Calculated properties

Crystal; Symmetry; Case; Theory; Remark; E_form [eV]
ScAg8; I4/mmm; neutral Ag vacancy (next to 11 Ag and 1 Sc), 27-atom cell, Ag-rich; r²SCAN; -; 0.75
In3RhMg2; Pmma; neutral H interstitial, 24-atom supercell, elemental reference states; r²SCAN+D3(BJ)-ATM; doubtful: it includes the strain energy of another functional's geometry; 1.10
AgIr3Sr2Ge4; C222; neutral Ge vacancy (site 1 of 3), 30-atom supercell, elemental reference states; GGA-PBEsol; -; 2.28
GaTi3CN; P-3m1; neutral Ti vacancy (next to 3 N), 48-atom supercell, elemental reference states; HSE; doubtful: it includes the strain energy of another functional's geometry; 2.98
Ti5Te8; C2/m; neutral Te vacancy (site 1 of 3), 26-atom supercell, Te-rich conditions; HSE; doubtful: it includes the strain energy of another functional's geometry; 2.64
CuSbSnS4; Imma; neutral Cu interstitial, 28-atom cell, from the pure elements; r²SCAN+rVV10+SOC; -; 0.48
Zn3Mg3S4Se2; Cm; neutral S vacancy (site 2 of 4), 36-atom supercell, elemental reference states; PET-OMat-S (machine-learned potential); -; 3.94
Pt2TiS3Se3; Cm; neutral Se-on-Pt antisite defect (next to 3 S and 3 Se), 27-atom supercell, elemental reference states; r²SCAN+D3(BJ); -; 1.99
Cu2K4AsSb; Amm2; neutral K vacancy (site 2 of 2), 32-atom supercell, elemental reference states; HSE; doubtful: it includes the strain energy of another functional's geometry; 1.71
Bi3SbSTe5; Cm; neutral Cu interstitial, 30-atom supercell, elemental reference states; DFT-LDA; -; 1.09
In5Hf4Mg; P4/mmm; neutral O interstitial, 40-atom supercell, elemental reference states; GGA-PBEsol; -; -3.73
PtS2; Fd-3m; neutral S-on-Pt antisite defect, 24-atom supercell, S-rich conditions; PET-OMat-S (machine-learned potential); -; 1.57
BiGd3O7; Cmcm; neutral Gd vacancy (8-fold site), 44-atom supercell, elemental reference states; GGA-PBEsol; -; 12.49
Ga2B3P5; Imm2; neutral B vacancy (site 2 of 2), 30-atom supercell, elemental reference states; r²SCAN; -; 3.27
Sn2AlZr5; C2/c; neutral Al vacancy, 32-atom supercell, elemental reference states; SG4; doubtful: it includes the strain energy of another functional's geometry; 3.75
InGa6P3As4; R3m; neutral Ga vacancy (site 3 of 6), 42-atom cell, from the pure elements; SOGGA11; doubtful: it includes the strain energy of another functional's geometry; 3.30